Computed values

SevenNet-l3i5 (machine-learned potential) gives a neutral hafnium antisite on the niobium site (site 1 of 3) in HfNb3WC5 (R3m) (40-atom supercell, elemental reference states) an E_form of -1.35 eV.
rSCAN predicts that a neutral vacant magnesium site (next to 5 Al, 5 Mg and 2 Sr) in SrMg7Al5 (Cm) (26-atom supercell, elemental reference states) (remark: doubtful: it includes the strain energy of another functional's geometry) has an E_form of 0.85 eV.